Calculated properties

[r2SCAN+rVV10] kesterite-type Cu2ZnSiTe4: shear modulus μ = 28 GPa, Young's modulus of elasticity = 73 GPa
[r2SCAN] GdCoC [#131]: shear modulus μ = 55 GPa, Young's modulus of elasticity = 145 GPa
[r2SCAN+rVV10] Sc2SiSe [#141]: shear modulus μ = 55 GPa, Young's modulus of elasticity = 135 GPa
[r2SCAN] KPaAs2 [#166]: shear modulus μ = 25 GPa, Young's modulus of elasticity = 63 GPa
[r2SCAN] TiMo3N4 [#221]: shear modulus μ = 66 GPa, Young's modulus of elasticity = 184 GPa
[r2SCAN+U+rVV10] KGdCuO3 [#12]: shear modulus μ = 52 GPa, Young's modulus of elasticity = 132 GPa
[r2SCAN] AgPtO2 [#10]: shear modulus μ = 37 GPa, Young's modulus of elasticity = 101 GPa
[r2SCAN] tau-boride Ta2Co21B6: shear modulus μ = 111 GPa, Young's modulus of elasticity = 288 GPa